Calculated properties

Q: What does r2SCAN give for Ca4DyO(BO3)3 (space group Cm)?
A: The effective mass of electrons is 0.67 m₀.

Q: What does r2SCAN+rVV10 give for C19H14O4 (space group P-1, triclinic)?
A: The effective mass of electrons is 15.00 m₀.

Task: estimate the r2SCAN+rVV10 result for K6Te2Se (space group Immm, orthorhombic).
Answer: effective mass of electrons 0.33 m₀

Q: What does r2SCAN+rVV10 give for AlV4Te8 (space group F-43m, cubic)?
A: The effective mass of electrons is 14.00 m₀.

Task: estimate the r2SCAN+rVV10 result for KAcS2 (space group R-3m, rhombohedral).
Answer: effective mass of electrons 0.60 m₀

Task: estimate the r2SCAN+rVV10 result for lithium tartrate (space group P2_1/c, monoclinic).
Answer: effective mass of electrons 1.80 m₀

Q: What does r2SCAN give for Rb2Nb3O5Cl7 (space group C2/c, monoclinic)?
A: The effective mass of electrons is 16.00 m₀.

Task: estimate the r2SCAN result for half-Heusler TaRuSb.
Answer: effective mass of electrons 0.34 m₀

Q: What does r2SCAN+rVV10 give for Cs5GaBr6 (space group C2/m)?
A: The effective mass of electrons is 2.00 m₀.

Q: What does r2SCAN give for PbCd4O5 (space group I4/m, tetragonal)?
A: The effective mass of electrons is 0.92 m₀.

Q: What does r2SCAN give for Na2GeOS2 (space group Cmc2_1, orthorhombic)?
A: The effective mass of electrons is 0.44 m₀.

Q: What does r2SCAN+rVV10 give for RbTaH2Cl8 (space group P-1)?
A: The effective mass of electrons is 4.80 m₀.